At the vdW-DF3-opt1 level, rhombohedral Ir$_{4}$SeS$_{3}$F$_{4}$ in R3m shows an E$_{form}$ of -0.87 eV atom⁻¹.
At the HSE12s level, trigonal SrLaPt$_{2}$Sb$_{2}$ in P-3m1 shows an electronic density of states near the Fermi level (within about 0.2 eV) of 0.254 states/eV per atom.
At the r2SCAN level, tetragonal CuInSiS$_{4}$ in I-4 (+1% (001) biaxial strain) shows a strain energy of 0.583 meV per atom and a half-trace of the in-plane stress tensor (compression negative) of 0.429 GPa.
According to HSE06, rhombohedral In$_{4}$GaP$_{2}$Sb$_{3}$ in R3m has a volume of 29.9 Å3/atom.